{"formula": "CsRbOsO₂F₄", "sg": "Cm", "xc": "SOGGA11", "cell volume per atom [Å³/atom]": 24}